| crystal | symmetry | case | functional | calculated energy gap [eV] |
|---|---|---|---|---|
| BaTeSe2 | P4mm | +2% biaxial strain in the (001) plane | HSE06 | 0.0 |